## YLuSi$_{2}$O$_{7}$ (space group C2, No. 5)
PBEsol results
transverse elastic wave velocity in the polycrystal: 3.491 km/s
Debye temperature (elastic): 497.9 K

## Si2GeSn (space group Pm), +3% biaxial strain in the (010) plane
GFN1-xTB (tight binding) results
remark: without LO-TO splitting
highest-frequency Γ mode without LO–TO splitting: 472 cm-1

## SnGePbSiO$_{8}$ (space group Imm2, No. 44)
PBEsol results
harmonic mean of the directional hole effective masses: 1.444 m_e
VRH shear modulus G: 91.98 GPa
VRH-averaged elastic modulus E: 240.2 GPa
ν$_{VRH}$: 0.306
longitudinal wave velocity of the polycrystalline aggregate: 6.797 km/s

## TiSi2C3 (space group P3m1)
HSEsol results
calculated E$_{gap}$: 1.95 eV